| formula | space group | case | method | result |
|---|---|---|---|---|
| rhombohedral Ti2Pt3Zn2 | R-3m | - | rev-vdW-DF2 | density of states within about 0.4 eV of the Fermi level 0.562 states/eV per atom |
| Zn2Al7 | P-31m | (10-10) surface, 4.2 Å film | HSE06 hybrid DFT | density of states within about 0.2 eV of the Fermi level 0.372 states/eV per atom |